DFT results

Compound, Space group, Case, Theory, Calculated Eg [eV]
ordered Hf0.5Ti1.5Zn, P4mm, using the HfTi3Cu2 cell parameters, OFR2, 0.00
BaLaNO, R3m, ε_biax = +1% in the (10-10) plane, PBEsol+D4, 0.88
Hf2TiGeC4, P3m1, -, B3LYP, 2.23
Ti2SnGeO8, Cmmm, using the Hf2SnGeO8 cell parameters, evGW0@r²SCAN, 3.00